First-principles data

formula; space group; functional; result
Nb4MoS10; R3m, #160; r2SCAN+rVV10; "average partial charge on niobium by Bader partitioning 1.72 e; average partial charge on molybdenum by Bader partitioning 1.36 e; average partial charge on sulfur by Bader partitioning -0.82 e"
aluminum phosphate; C2, #5; r²SCAN; "average partial charge on aluminum by Bader partitioning 2.61 e; average partial charge on phosphorus by Bader partitioning 3.95 e; average partial charge on oxygen by Bader partitioning -1.64 e"
LuAl; Pbcm, #57; r²SCAN; "average partial charge on lutetium by Bader partitioning 1.23 e; average partial charge on aluminum by Bader partitioning -1.23 e"
Sc2Zr3Ru2; C2/m; r²SCAN; "average partial charge on scandium by Bader partitioning 1.33 e; average partial charge on zirconium by Bader partitioning 0.77 e; average partial charge on ruthenium by Bader partitioning -2.48 e"
ordered SrSn0.5Ge0.5; Amm2, #38; r²SCAN; "average partial charge on strontium by Bader partitioning 1.32 e; average partial charge on tin by Bader partitioning -1.23 e; average partial charge on germanium by Bader partitioning -1.42 e"
Ta6NbRu5; Immm, #71; r²SCAN; "average partial charge on tantalum by Bader partitioning 1.03 e; average partial charge on niobium by Bader partitioning 0.06 e; average partial charge on ruthenium by Bader partitioning -1.25 e"
Rb2LiCaBr5; Cmc21, #36; r2SCAN+rVV10; "average partial charge on rubidium by Bader partitioning 0.84 e; average partial charge on lithium by Bader partitioning 0.90 e; average partial charge on calcium by Bader partitioning 1.56 e; average partial charge on bromine by Bader partitioning -0.83 e"
Mg2TiGeN4; Pmn21, #31; r²SCAN; "average partial charge on magnesium by Bader partitioning 1.70 e; average partial charge on titanium by Bader partitioning 2.04 e; average partial charge on germanium by Bader partitioning 2.04 e; average partial charge on nitrogen by Bader partitioning -1.87 e"
PaSe5; Cmcm; r2SCAN+rVV10; "average partial charge on protactinium by Bader partitioning 2.11 e; average partial charge on selenium by Bader partitioning -0.42 e"
TlC3H2S; P-1; r²SCAN; "average partial charge on thallium by Bader partitioning 0.62 e; average partial charge on carbon by Bader partitioning -0.09 e; average partial charge on hydrogen by Bader partitioning 0.05 e; average partial charge on sulfur by Bader partitioning -0.45 e"
Ba2Ag5In3; Ibam; r²SCAN; "average partial charge on barium by Bader partitioning 1.30 e; average partial charge on silver by Bader partitioning -0.52 e; average partial charge on indium by Bader partitioning 0.01 e"
V2Ni9As; P4/mmm, #123; r²SCAN; "average partial charge on vanadium by Bader partitioning 1.16 e; average partial charge on nickel by Bader partitioning -0.22 e; average partial charge on arsenic by Bader partitioning -0.29 e"
BiTiAsO5; P-1, #2; r2SCAN+rVV10; "average partial charge on bismuth by Bader partitioning 1.96 e; average partial charge on titanium by Bader partitioning 2.32 e; average partial charge on arsenic by Bader partitioning 1.79 e; average partial charge on oxygen by Bader partitioning -1.21 e"
TlPdPS4; I4/mcm, #140; r2SCAN+rVV10; "average partial charge on thallium by Bader partitioning 0.67 e; average partial charge on palladium by Bader partitioning 0.39 e; average partial charge on phosphorus by Bader partitioning 1.50 e; average partial charge on sulfur by Bader partitioning -0.64 e"
Rb2Ca2Si3O9; Pc; r²SCAN; "average partial charge on rubidium by Bader partitioning 0.87 e; average partial charge on calcium by Bader partitioning 1.62 e; average partial charge on silicon by Bader partitioning 3.31 e; average partial charge on oxygen by Bader partitioning -1.66 e"
Hf2RhAl3; R-3m, #166; r²SCAN; "average partial charge on hafnium by Bader partitioning 1.18 e; average partial charge on rhodium by Bader partitioning -3.41 e; average partial charge on aluminum by Bader partitioning 0.35 e"
Ba4LaRu3O12; Cm, #8; r²SCAN; "average partial charge on barium by Bader partitioning 1.62 e; average partial charge on lanthanum by Bader partitioning 2.10 e; average partial charge on ruthenium by Bader partitioning 1.84 e; average partial charge on oxygen by Bader partitioning -1.18 e"
Sr2LaZn2As4; C2/m, #12; r2SCAN+rVV10; "average partial charge on strontium by Bader partitioning 1.44 e; average partial charge on lanthanum by Bader partitioning 1.57 e; average partial charge on zinc by Bader partitioning 0.42 e; average partial charge on arsenic by Bader partitioning -1.32 e"
La2Au5Ge3; Ibam; r²SCAN; "average partial charge on lanthanum by Bader partitioning 1.69 e; average partial charge on gold by Bader partitioning -0.74 e; average partial charge on germanium by Bader partitioning 0.11 e"
YCo3B2; P6/mmm, #191; r²SCAN; "average partial charge on yttrium by Bader partitioning 1.62 e; average partial charge on cobalt by Bader partitioning -0.21 e; average partial charge on boron by Bader partitioning -0.50 e"
SrPtGe; P213, #198; r²SCAN; "average partial charge on strontium by Bader partitioning 1.42 e; average partial charge on platinum by Bader partitioning -1.38 e; average partial charge on germanium by Bader partitioning -0.04 e"
LiAgCuBr4; Imma; r2SCAN+U+rVV10; "average partial charge on lithium by Bader partitioning 0.91 e; average partial charge on silver by Bader partitioning 0.55 e; average partial charge on copper by Bader partitioning 0.79 e; average partial charge on bromine by Bader partitioning -0.56 e"
RbThTe2Br; P21/m; r2SCAN+rVV10; "average partial charge on rubidium by Bader partitioning 0.82 e; average partial charge on thorium by Bader partitioning 2.13 e; average partial charge on tellurium by Bader partitioning -1.12 e; average partial charge on bromine by Bader partitioning -0.71 e"
Hf3MnRh2; P4/mmm; r²SCAN; "average partial charge on hafnium by Bader partitioning 1.45 e; average partial charge on manganese by Bader partitioning -1.14 e; average partial charge on rhodium by Bader partitioning -1.61 e"